{"formula": "Mo3VSe8", "sg": "Pmm2", "xc": "optB88-vdW", "electronic density of states near the Fermi level (within about 0.4 eV) [states/eV per atom]": 0.303}